We ran DD-r2SCANH with spin-orbit coupling on Sr2ScNbO6 (space group P21/c) and found that its offset of the lowest direct gap above the band gap computed with DD-r²SCANH is 0.03 eV.

When KGaTe$_{2}$ (space group I-42d, No. 122) is calculated with DD-r2SCANH with spin-orbit coupling, the offset of the lowest direct gap above the band gap computed with DD-r²SCANH is 0.00 eV.

When MgZr(BO$_{3}$)$_{2}$ (space group R-3, No. 148) is calculated with DD-r2SCANH with spin-orbit coupling, the offset of the lowest direct gap above the band gap computed with DD-r²SCANH is 0.10 eV.

We ran DD-r2SCANH with spin-orbit coupling on Al$_{2}$CTe (space group I-42d, No. 122) and found that its offset of the lowest direct gap above the band gap computed with DD-r²SCANH is 0.00 eV.

When SrSc$_{2}$Se$_{4}$ (space group Fd-3m, No. 227) is calculated with DD-r2SCANH with spin-orbit coupling, the offset of the lowest direct gap above the band gap computed with DD-r²SCANH is 0.00 eV.

We ran DD-r2SCANH with spin-orbit coupling on Bi2O2S (space group I4/mmm) and found that its offset of the lowest direct gap above the band gap computed with DD-r²SCANH is 0.77 eV.

We ran DD-r2SCANH with spin-orbit coupling on InNb$_{3}$O$_{9}$ (space group P2$_{1}$, No. 4) and found that its offset of the lowest direct gap above the band gap computed with DD-r²SCANH is 0.13 eV.

When KLiZnS$_{2}$ (space group I-4m2, No. 119) is calculated with DD-r2SCANH with spin-orbit coupling, the offset of the lowest direct gap above the band gap computed with DD-r²SCANH is 0.03 eV.